formula	space group	case	theory	remark	result
monoclinic gallium oxide	-	N_i center, μ_tot(q = +2) = 1 μB, μ_tot(q = +1) = 2 μB, q = +2 in a metastable atomic configuration	DFT (r2SCAN)	the host also self-traps holes; such energies were too low in their lab check	vertical photoionization energy (hole release from charge +2) 2.10 eV
gas-phase dissociative electron attachment e⁻ + Hf(NH2)2(NMe2) → Hf(NH2)2⁻ + NMe2	-	-	CCSD(T)//ωB97X-D3(BJ)	not checked against measurements	thermochemical threshold energy at 0 K 3.62 eV
amorphous In-Ga-Zn oxide (In:Ga:Zn = 2:1:2)	-	In atom (bonded to 5 O and 1 H; to 6 O without the defect; 2.01 Å from the defect) at interstitial H (charge -1; as H on metal; nearest metals In at 1.9 Å, In at 2.0 Å, Zn at 3.1 Å, Zn at 3.2 Å and In at 3.3 Å)	DFT (r2SCAN)	such values missed their lab check, which had only other elements; a learned potential made the glass; the structure isn't a minimum in HSE06; usually not the lowest form at this charge	quadrupole coupling C_Q of ¹¹⁵In 145 MHz; field-gradient asymmetry η 0.24
gas-phase reaction SnMeF3 → SnF3 + Me	-	-	a collision-limit estimate on ωB97M(2)//PBE0-D3(BJ)	not checked against measurements	log10 of an upper bound on the high-pressure rate constant in s⁻¹ (200 °C) -15.5; log10 of an upper bound on the high-pressure rate constant in s⁻¹ (300 °C) -9.6; log10 of an upper bound on the high-pressure rate constant in s⁻¹ (400 °C) -5.5
gaseous FeO	-	name: iron monoxide	ωB97M-V//ωB97X-D3(BJ)	-	Fe 3d share of the orbital emptied by vertical ionization 100 %; root-mean-square radius of the orbital emptied by vertical ionization 0.8 Å
methylated amorphous SiO2 with 2.8 Si-CH3/nm² and 1.4 OH/nm² (model of SiOCH)	-	tetrakis(dimethylamido)hafnium adsorbed, 1.45 nm² supercell	ωB97M-V//r2SCAN+rVV10	not checked against measurements; one patch of a glass that a learned potential made; the slab may have a lower form	molecular adsorption energy (negative if bound) -1.37 eV
an O vacancy in amorphous In-Ga-Zn oxide (In:Ga:Zn = 1:3:2)	-	168-atom sample no. 7	r2SCAN + transition-state theory	a learned potential made the glass; not checked against measurements	log10 of the defect's diffusivity in cm²/s (at 100 °C, Fermi level at the conduction band minimum, with trapping at charge 0) -24.5; log10 of the defect's diffusivity in cm²/s (at 200 °C, Fermi level at the conduction band minimum, with trapping at charge 0) -19.5; log10 of the defect's diffusivity in cm²/s (at 300 °C, Fermi level at the conduction band minimum, with trapping at charge 0) -16.2; log10 of the defect's diffusivity in cm²/s (at 400 °C, Fermi level at the conduction band minimum, with trapping at charge 0) -13.9
hydroxylated monoclinic HfO2(-111), with 2.3 terminal OH and 2.3 bridging OH per nm²	-	Mo atom (in F5Mo; bonded to 5 F, and to 2 O of the surface) of the adsorbed product of the step O-H* + MoF6 → O-MoF5* + HF, coverage 0.76 per nm²	r2SCAN on r2SCAN+rVV10 geometries	the product may have lower forms; less sure, as electrons probably drifted into a level that the hole pulls down	Bader charge of Mo (with the core hole, counting its charge) 2.66 e; adsorbate's gain of Bader electrons with the core hole (which overstates the charge transfer) 0.82
F_i defect in amorphous In-Ga-Zn oxide, cation ratio In:Ga:Zn = 10:1:1	-	at a site where it rests at charge -1 as a fluoride ion, with F bonded to In at 2.24 Å, Zn at 2.42 Å, In at 2.50 Å, In at 2.64 Å, Fermi level at the conduction band minimum, against ½F2	DD-PBE0	a learned potential made the glass; not checked against measurements; one site in one model	formation energy (charge -1) -3.45 eV
glassy phosphosilicate network of composition Si32P4O74 with 0.125 P atoms per Si	-	reaction P-O + HF → P-F + H-O of one molecule with one P-O bond, at one 1.58 Å bond of the attacked PO4 unit, selected for low transition-state energy, the leaving O bridging 1 P and 1 Si at an angle of 137°	r2SCAN+rVV10	the glass is a bond-switching model	zero-point correction to the energy of the molecule beside the bond before it reacts (relative to the free gas and the empty glass) 0.08 eV; zero-point correction to the reaction energy (from the free gas and the empty glass) 0.11 eV
Si(001)-(2×1) with all other surface sites capped by H	-	reaction SiH2Cl* + H* → SiH2* + HCl(g) (elimination from an adsorbed fragment; the group's Cl leaves with the other site's H, and its Si atom bonds to that site) at the two atoms of one dimer (Si-SiH2Cl and Si-H), 2.36 nm² surface cell	rev-vdW-DF2//r2SCAN+rVV10	not checked against measurements	reaction energy (to the separated products) 2.07 eV; reaction energy (to the adsorbed products, before desorption) 1.82 eV; desorption energy of the gaseous product 0.24 eV
interstitial H in the +1 charge state bonded to O at a (10-10) 180° domain wall in wurtzite-phase ZnO	-	inversion domain boundary of zigzag IDB* type, charge state +1, wall area per defect 101 Å², wall advancing as a flat plane	LDA on r2SCAN+rVV10 geometries	not checked against measurements	barrier for the same area of wall without the defect 1.590 eV
C	Fd-3m	coherent twin boundary on (111)	r2SCAN with an RPA correction	not checked against measurements	fault energy 132 mJ/m²
[Cu(C2H2N3)(H2O)] (solvent: water)	-	linear, singlet, ligand bound by 1 ring N; ligand, in any protonation state: 1,2,3-triazole	ωB97M-V/SMD//B3LYP-D4 with no outer waters	-	Wiberg bond order from Cu to the ligand's ring N 0.33; Wiberg bond order from Cu to water 0.19
gaseous SnCl3(NiPr2)	-	name: trichloro(diisopropylamido)tin	PBE0-D3(BJ)//ωB97X-D3(BJ)	not checked against measurements	vertical ionization energy 8.31 eV; vertical electron affinity 0.57 eV; adiabatic electron affinity 1.93 eV; anion vertical detachment energy 3.17 eV
amorphous indium gallium oxide (In:Ga = 1:2 in atomic ratio) with interstitial hydrogen	-	Fermi level at the conduction band edge, relative to ½H2	HISS	a learned potential made the glass; not checked against measurements	standard deviation over sites of the formation energy (charge +1) 0.33 eV; standard deviation over sites of the formation energy (charge -1, counting only the hydride at -1) 0.31 eV